With MEAM (force field), we obtain for MnFe3 in R-3m a lowest zone-centre optic mode frequency (negative when imaginary) of 90.65 cm-1.

With PBEsol, we obtain for breithauptite (NiSb) in P63/mmc (+2% biaxial strain in the (0001) plane) a lowest zone-centre optic mode frequency (negative when imaginary) of 119.4 cm-1.

With PBEsol, we obtain for Al₄As₃P in No. 25 (under biaxial strain of +3% in the (001) plane) a lowest zone-centre optic mode frequency (negative when imaginary) of 89.45 cm-1.

Calculations on BIn₄N₈Sc₃ in No. 156 with PET-OMat-S (machine-learned potential) yield a lowest zone-centre optic mode frequency (negative when imaginary) of -311.0 cm-1.

With EAM (force field), we obtain for CoFe₆Pt in No. 123 a lowest zone-centre optic mode frequency (negative when imaginary) of 102.0 cm-1.

Calculations on SnSi5C4Ge2 in P3m1 with GFN1-xTB (tight binding) yield a lowest zone-centre optic mode frequency (negative when imaginary) of 38.71 cm-1.

Calculations on O₂PbSn in No. 129 ((001)-plane biaxial strain: +1.6%, cell clamped out of plane) with PBE+D3(BJ) yield a lowest zone-centre optic mode frequency (negative when imaginary) of 33.84 cm-1.

Calculations on CMoPbSn in No. 156 with PET-OMat-S (machine-learned potential) yield a lowest zone-centre optic mode frequency (negative when imaginary) of 34.47 cm-1.

With PBEsol, we obtain for FeMnNi₂ in No. 123 (remark: not the ground state) a lowest zone-centre optic mode frequency (negative when imaginary) of 209.8 cm-1.

Calculations on RuCo3Si8 in Cmmm with PET-OMat-S (machine-learned potential) yield a lowest zone-centre optic mode frequency (negative when imaginary) of 79.25 cm-1.

With PBEsol, we obtain for Sc₂Te₃ in No. 15 (under biaxial strain of +3% in the (001) plane) a lowest zone-centre optic mode frequency (negative when imaginary) of 62.61 cm-1.

With LDA, we obtain for pyrite-type MgTe₂ (under biaxial strain of -0.75% in the (111) plane) a lowest zone-centre optic mode frequency (negative when imaginary) of 52.86 cm-1.

With PBEsol, we obtain for Al₅As₄P in No. 82 (under biaxial strain of -3% in the (001) plane) a lowest zone-centre optic mode frequency (negative when imaginary) of 108.0 cm-1.

With EAM (force field), we obtain for Mo₃W in No. 65 (ε_[010] = -1.5%, uniaxial) a lowest zone-centre optic mode frequency (negative when imaginary) of 97.07 cm-1.

With PET-OMAD-S (machine-learned potential), we obtain for Si₅Sn₃ in No. 215 (at the lattice parameters of Si₅Ge₃) a lowest zone-centre optic mode frequency (negative when imaginary) of -46.75 cm-1.

Calculations on pyrochlore La2Ti2O7 in Fd-3m (+1% biaxial strain in the (001) plane) with MACE-MPA-0 (machine-learned potential) yield a lowest zone-centre optic mode frequency (negative when imaginary) of -179.3 cm-1.

Calculations on Sc2InN3 in I4/mmm (-1% biaxial strain in the (001) plane) with PET-MAD-S 1.6 (machine-learned potential) yield a lowest zone-centre optic mode frequency (negative when imaginary) of 147.3 cm-1.

With PET-OMat-S (machine-learned potential), we obtain for Li₂MnSn in No. 225 a lowest zone-centre optic mode frequency (negative when imaginary) of 102.4 cm-1.

With MACE-MPA-0+D3(BJ) (machine-learned potential), we obtain for Te-I (under biaxial strain of +2% in the (0001) plane) (remark: doubtful: it relaxed to a cell whose proportions differ from the given one's by over 8%) a lowest zone-centre optic mode frequency (negative when imaginary) of 68.51 cm-1.

With MACE-MPA-0 (machine-learned potential), we obtain for CdSeTeZn in No. 160 (under biaxial strain of +2.4% in the (101̄0) plane) a lowest zone-centre optic mode frequency (negative when imaginary) of 37.44 cm-1.

Calculations on A-type Gd₂O₃ with rigid-ion Morse (force field) yield a lowest zone-centre optic mode frequency (negative when imaginary) of 89.08 cm-1.

Calculations on NbP in No. 187 ((101̄0)-plane biaxial strain: -2.25%, cell clamped out of plane) with r2SCAN yield a lowest zone-centre optic mode frequency (negative when imaginary) of 356.7 cm-1.

Calculations on Ir₃Ta in No. 221 (at the lattice parameters of HfIr₃) with LDA yield a lowest zone-centre optic mode frequency (negative when imaginary) of 120.1 cm-1.

With PBEsol, we obtain for RhCd2 in P4/mmm (+1.6% biaxial strain in the (001) plane) a lowest zone-centre optic mode frequency (negative when imaginary) of 79.55 cm-1.